* V2Sn2S7Se (space group Cm), spins ferromagnetic: PBE lattice parameter a 12.34 angstrom, cell length b 7.722 angstrom, lattice parameter c 6.701 angstrom, crystal density 3.940 g/cm^3, average nearest-neighbor distance 2.391 angstrom, lattice parameter β (conventional cell) 121.9 °
* TiV2NbO8 (space group Cmm2), -1% uniaxial strain along [001]: PBEsol mean density of states in a window of roughly ±0.4 eV centred on EF 0.390 states/eV per atom, spin polarization near EF 80.18 %, maximum atom-resolved spin moment 1.042 Bohr magnetons, strain-induced change in total energy 0.990 meV per atom, uniaxial normal stress (compression negative) -2.997 GPa
* Hf2PbCaO6 (space group No. 123): PBE (remark: doubtful) formation enthalpy -2.9 eV atom⁻¹
* AlGa2As3 (space group No. 156), +2.4% biaxial strain in (0001), no Poisson relaxation: PBEsol (remark: without LO-TO splitting) top zone-centre optical mode 349 cm⁻¹
* SnSi2CGe2 (space group I-4m2), +0.8% biaxial strain in the (001) plane: r2SCAN half-trace of the in-plane stress tensor (compression negative) 1.199 GPa
* Pb6S5Se (space group No. 164), +2.4% isotropic strain within the (0001) plane: PBE0@PBE calculated bandgap 1.2 eV
* AlGaN2 (space group No. 156): LDA average electron effective mass 0.27 m_0
* Mo2Ta2S7Se (space group No. 156): LDA mean density of states in a window of roughly ±0.4 eV centred on EF 0.328 states/eV per atom
* Ba2H3NO6 (space group No. 189), +1% uniaxial strain parallel to [0001]: PBEsol avg. transverse strain εT -0.236 %
* Ge2Bi2SeTe4 (space group Cm), +1% biaxial strain in the (001) plane: HSE06@PBE (remark: doubtful: the k-points may have missed a band edge, or a crossing of bands) calculated bandgap 0.6 eV
* cubic barium titanium oxide (space group No. 221), -1% isotropic strain within the (111) plane: PBE strain-induced change in total energy 3.288 meV per atom, half-trace of the in-plane stress tensor (compression negative) -3.774 GPa
* Sn4CSi3 (space group No. 25): PBE mean density of states in a window of roughly ±0.2 eV centred on EF 0.169 states/eV per atom